DFT results

Formula  Space group  System  Method  Volume [Å³/atom]
SnSi₄Ge₅  Imm2  under biaxial strain of -2% in the (001) plane  r2SCAN meta-GGA  22.0